Computed values

HSE12s gives a (001)-oriented surface of Ir2RhAl8 (space group Immm) (5.7 Å film) (remark: doubtful: it includes the strain energy of another functional's geometry) a γ_surf of 1.88 J/m². PBEsol gives a neutral W monovacancy (V_W) (site 3 of 3) in Hf3Ti2W3C4 (space group P3m1) (48-atom cell) a density of states within about 0.4 eV of the Fermi energy of 0.736 states/eV per atom. SCAN+rVV10 predicts that the (110) surface of Al2SiS (space group I-42d) (7.8 Å film) has an EA of 4.33 eV. r2SCAN+SOC gives Bi incorporated on the Sn sublattice (Bi_Sn) (next to 2 S and 4 Te) in TiSn3S4Te4 (space group C2) (1 in 6) a density of states within about 0.4 eV of the Fermi energy of 0.324 states/eV per atom. vdW-DF-C09 gives Co incorporated on the Li sublattice (Co_Li) (site 1 of 2) in hexagonal LiO (1 in 36) a M_tot per cell of 2 μ_B and a maximum site-projected spin moment of 1.805 μ_B. N12 predicts that YbIr (space group Pm-3m) has an average band velocity magnitude at EF of 9.965 10⁵ m/s. SG4 predicts that Bi incorporated on the Sn sublattice (Bi_Sn) in NbMoSn4 (space group I4/mcm) (1 in 16) (remark: doubtful: it includes the strain energy of another functional's geometry) has a ΔE_sub of 0.45 eV. r2SCAN predicts that a (100)-oriented surface of MnFeCoNi (space group I-4m2) (6.9 Å film) has a density of states within about 0.2 eV of the Fermi energy of 0.876 states/eV per atom, a DOS spin polarization near EF of -65.30 % and a maximum site-projected spin moment of 3.929 μ_B. PBEsol predicts that a (100)-oriented surface of CoGe (space group Pnma) (8.0 Å film) has a work function Φ of 4.77 eV. AM05 predicts that a neutral Ni monovacancy (V_Ni) in SrNi2Al9 (space group P6/mmm) (24-atom cell) has a density of states within about 0.4 eV of the Fermi energy of 0.337 states/eV per atom. r2SCAN predicts that Al incorporated on the B sublattice (Al_B) in LaCoBN (space group P4/nmm) (1 in 8) has a density of states within about 0.4 eV of the Fermi energy of 0.290 states/eV per atom. r2SCAN+D3(BJ)-ATM predicts that Ti6N5 (space group C2/m) has a heat of formation of -1.91 eV per atom. r2SCAN+rVV10 gives a (001)-oriented surface of NiCu2Sn4 (space group C2/m) (15.4 Å film) a γ_surf of 0.92 J/m². LDA predicts that a (111)-oriented surface of L12 PtNi3 (space group Pm-3m) (8.3 Å film) has a γ_surf of 2.30 J/m². SevenNet-l3i5 (machine-learned potential) predicts that Ge substituting for As in Ga2AsSb (space group I-42d) (1 in 8) has a ΔE_sub of 0.45 eV. SevenNet-l3i5 (machine-learned potential) predicts that a neutral Si-on-Rh antisite in TiRh2Si (space group I4/mmm) (32-atom cell, from the pure elements) has an E_form of 1.04 eV.